DFT results

Q: What does PET-MAD-S 1.6 (machine-learned potential) give for Pb4SSeTe2 (#10)?
A: The formation energy per atom is -0.59 eV per atom.